When Fe6Co6NiPd [Amm2] is calculated with BEEF-vdW, the net spin moment is 1.93 μB per atom.

When ordered Ba0.5Sr1.5RhH5 [Pmm2] is calculated with AM05 (remark: doubtful: it includes the strain energy of another functional's geometry), the mixing enthalpy with respect to I4mm Sr2RhH5 and I4mm Ba2RhH5 is 6.950 meV/atom.

When PdAuAgIn [I-4m2] is calculated with DFT (r2SCAN), the lattice parameter a is 4.227 angstrom, the cell length c is 7.790 angstrom, the density ρ is 12.55 g cm⁻³, the average nearest-neighbor distance ⟨dNN⟩ is 2.874 angstrom and the shortest interatomic distance d_min is 2.874 angstrom.

When Mg4Ag3Ga [P4/mmm] is calculated with hybrid DFT (HSE06), the volume is 18.6 Å³ per atom.

When the neutral O vacancy (next to 2 Ir and 4 Li) in Li3IrO4 [P-1] (32 atoms/cell) is calculated with hybrid DFT (HSE06) (remark: doubtful), the computed largest Eg near the Fermi energy is 1.294 eV.

We ran DFT (r2SCAN) on Fe3Al5 [P4/mmm] and found that its density of states within about 0.2 eV of the Fermi energy is 0.535 states/eV per atom.

When the neutral Ge vacancy in ordered LaFeGe0.5Si0.5 [P4mm] (supercell size: 24 atoms, reference: pure elements) is calculated with hybrid DFT (HSE06) (remark: doubtful: it includes the strain energy of another functional's geometry), the ΔEf is 3.89 eV.

When a (11-20)-oriented surface of CsLiTlBi [R3m] (d_slab = 4.9 Å) is calculated with hybrid DFT (HSE06), the electron affinity is 2.16 eV.

When P at the As position in BaInAs [Pnma] (25% P-doped) is calculated with HISS, the density of states within about 0.4 eV of the Fermi energy is 0.127 states/eV per atom.

We ran r2SCAN+rVV10 on Te at the Ca position (site 2 of 2) in Ca3V2O8 [C2/m] (substituted fraction x = 1/12) and found that its substitutional energy is 7.89 eV.

When Nb substituting for Ti in TiIr3 [P63/mmc] (1 in 6) is calculated with HSE12s, the density of states within about 0.4 eV of the Fermi energy is 0.494 states/eV per atom.

We ran mBEEF on a neutral Ta interstitial in TaPt2SSe5 [P3m1] (36 atoms/cell) and found that its density of states within about 0.4 eV of the Fermi energy is 0.354 states/eV per atom.

We ran DFT (r2SCAN) on the (100) surface of Pt2Ni8Ga [C2/m] (12.3 Å film) and found that its work function φ is 4.87 eV.

We ran hybrid DFT (HSE06) on K at the Sr position (next to 6 Ba and 8 Sr) in Ba3Sr4 [I4/mmm] (substituted fraction x = 1/20) and found that its density of states within about 0.4 eV of the Fermi energy is 1.200 states/eV per atom.

When Y substituting for Ca in CaMgAl4 [F-43m] (1 in 8) is calculated with OFR2, the substitutional energy is -0.70 eV.

We ran DFT (r2SCAN) on a (001)-oriented surface of Ni4ZnO5 [Immm] (d_slab = 7.3 Å) (remark: not the ground state) and found that its work function φ is 4.30 eV.